Computed values

Compound & Space group & Theory & Result \\
\hline
Au3GeSb2 & I4/mmm & r2SCAN meta-GGA & quadrupole coupling size (Sb) 77.0 MHz; highest NQR line (Sb) 23.1 MHz \\
Ca2CoNbO6 & P21/m & r2SCAN+U & quadrupole coupling size (Nb) 38.6 MHz; highest NQR line (Nb) 6.42 MHz \\